| crystal | symmetry | case | functional | remark | result |
|---|---|---|---|---|---|
| HfSiO<sub>4</sub> | I4<sub>1</sub>/amd, No. 141 | nitrogen–vacancy complex (N<sub>O</sub>–V<sub>O</sub>), charge +2, spin 1/2, about Cs symmetry, nucleus: Hf with 6 O at 2.04 to 2.32 Å and 1 N at 2.20 Å, 2.2 Å from the atom with the most spin | HSE | the isotropic part lacks core polarization | principal ¹⁷⁷Hf hyperfine value (smallest in size) -22.7 MHz; principal ¹⁷⁷Hf hyperfine value (middle in size) -23.5 MHz; principal ¹⁷⁷Hf hyperfine value (largest in size) -27.1 MHz |
| the reaction SiH3SiH2SiH2* → SiH3SiH2* + SiH2* on Si-terminated TiSi(210) (axes b < c < a) | - | - | harmonic transition-state theory on rev-vdW-DF2 | this method missed its lab check on barriers; an adsorbate has partly split | log10 of the forward rate constant in s⁻¹ (200 °C) 6.0; log10 of the forward rate constant in s⁻¹ (300 °C) 7.3; log10 of the forward rate constant in s⁻¹ (400 °C) 8.2 |
| CoCp(CO)2 adsorbed on amorphous HfO2 with 6.7 OH per nm² | - | molecularly adsorbed at 0.84 per nm² | r²SCAN+rVV10 | one small patch, and a learned potential made the glass | deformation energy of the surface 0.06 eV; deformation energy of the adsorbate 0.01 eV; interaction energy of the deformed adsorbate and surface -1.09 eV; nonlocal dispersion term of the adsorption energy -0.54 eV |
| dried a-SiO<sub>2</sub> with strained, exposed Si sites and 1.4 free OH/nm² | - | reaction HfCl4 → HfCl3* + Cl*, 1.45 nm² supercell | optB88-vdW//r²SCAN+rVV10 | r2SCAN+rVV10 missed its lab check on barriers; one patch of a glass that a learned potential made; other bonds change too; the slab has a lower form | activation barrier (from the adsorbed state) 1.07 eV; transition-state energy (relative to the separated reactants) -0.18 eV; largest barrier from a minimum on the path itself 1.38 eV |
| gaseous Ir(C5Me5)(C2H4) | - | name: (ethylene)(pentamethylcyclopentadienyl)iridium | B2GP-PLYP-D3(BJ)//ωB97X-D3(BJ) | not checked against measurements | vertical ionization energy 6.53 eV; adiabatic ionization energy 6.10 eV; vertical electron affinity 0.30 eV; adiabatic electron affinity 0.57 eV; anion vertical detachment energy 0.75 eV |
| third transition state in the aqueous cleavage of the Si-Ge bond of SiH2(OH)-Ge(SiH3)3 (a cluster model of SiGe) by F⁻ | - | 3 further explicit waters, etchant at 1 mol/L, associative path; at this point: H transfer | ωB97M-V/SMD//B3LYP-D4 | - | intrinsic atomic orbital charge on the central Si 1.42 e; intrinsic atomic orbital charge on the leaving Ge -0.42 e |
| amorphous Ga2O3 | - | O atom (bonded to 3 Ga; 3.10 Å from the defect) at interstitial H (charge +1; as a hydroxyl; nearest metals Ga at 2.3 Å, Ga at 2.4 Å, Ga at 2.5 Å, Ga at 2.7 Å and Ga at 3.1 Å) | LAK on r²SCAN geometries | such values missed their lab check; a learned potential made the glass | quadrupole coupling C_Q of ¹⁷O 4.59 MHz |
| the gas-phase ion-pair formation e⁻ + HfCl3(OAc) → HfCl2(OAc)⁺ + Cl⁻ + e⁻ | - | - | B2GP-PLYP-D3(BJ)//ωB97X-D3(BJ) | not checked against measurements | thermochemical threshold energy at 0 K 8.04 eV |
| the reaction MoBr2* + H* → MoBr* + HBr* on Mo/N-terminated β-Mo2N(001) | - | - | RPBE//rev-vdW-DF2 | the program warned about an electronic state; only an estimate, as no saddle converged | activation barrier from the separately adsorbed reactants 2.56 eV |
| amorphous WO3 with 4.1 OH per nm² (a model of tungsten's native oxide) | - | reaction C3H9Si* + H2 → C3H10Si + H* at a full inhibitor layer of (dimethylamino)trimethylsilane (bound by SiMe3(NMe2) + H* → SiC3H9* + C2H7N; 2.7 per nm²), 1.46 nm² cell, gas at 10 Pa | transition-state theory on optB88-vdW//r²SCAN+rVV10 | r2SCAN+rVV10 missed its lab check on layers' densities and losses; a higher saddle may lie on the way; one patch of a glass that a learned potential made | Arrhenius activation energy of the reaction from the adsorbed state (250 °C) 2.30 eV; log10 of the rate constant of the reaction from the adsorbed state in s⁻¹ (250 °C) -11.2; log10 of the reverse rate constant in s⁻¹ (250 °C) 2.5; log10 of the reaction probability per collision (250 °C) -23.9 |
| EtOH adsorbed on 4H-SiC(0001), with one OH on each top Si atom | - | molecularly adsorbed at 1.02 per nm² | HSE06-D3//r²SCAN+rVV10 | not checked against measurements; an idealized termination | adsorption energy (negative if bound) -0.54 eV |
| one Rh atom filling a single Sc vacancy 4.9 Å beneath the Al/Sc-terminated (111) facet of Al<sub>3</sub>Sc | - | - | RPBE on rescaled rev-vdW-DF2 geometries | the same calculation in rev-vdW-DF2 missed its lab check on pure metals | substitution energy (Rh taken from solid Rh, Sc returned to solid Sc) 0.80 eV |
| (0001)-oriented β-Si<sub>3</sub>N<sub>4</sub> covered by NH<sub>2</sub> and NH species at respective areal densities of 6.0 and 6.0 per nm² | - | etch step (*N)2(*NH)Si(OH) + HF(g) + H2O(g) → (*N)2SiF(OH)···*NH2 + H2O(g) (HF adding across the Si-N back bond (to *NH), with H2O as the proton's relay), 1.50 nm² surface cell | r²SCAN+rVV10 | - | change in the cell's outward dipole (after the step, with any gaseous product gone, from the surface before the step) -0.13 e Å |
| the gas-phase dissociative ionization e⁻ + BBr3(SMe2) → BBr3⁺ + Me2S + 2 e⁻ | - | - | r²SCAN-D4//ωB97X-D3(BJ) | not checked against measurements | thermochemical threshold energy at 0 K 10.96 eV |
| CuAl | C2/m, No. 12 | titanium-for-aluminum substitution (Ti<sub>Al</sub>), 2d Wyckoff site of Al, cell setting with β = 125° | r²SCAN | not checked against measurements | formation energy relative to that of Ti's most stable site (extreme Cu-rich limit, where a native defect costs no energy) 0.36 eV; formation energy relative to that of Ti's most stable site (extreme Al-rich limit, where a native defect costs no energy) 0.79 eV; formation energy relative to that of Ti's most stable site (chemical potentials midway between their two extremes) 0.36 eV |
| single Mo adatom on W(110) with 0.25 ML Al substituted into the top layer | - | - | r²SCAN+rVV10 | not checked against measurements; the added element's arrangement is assumed | hopping diffusion barrier in the easiest direction 1.507 eV |